Simulation summary

Task: estimate the r2SCAN result for C solute at the Σ13(320)[001] symmetric tilt grain boundary of fcc Cu (interstitial solute, N/A = 1.45 nm⁻²).
Answer: minimum C-Cu internuclear distance 1.95 Å, Bader partial charge on the C solute -0.98 e and normal expansion relative to the clean grain boundary 0.06 Å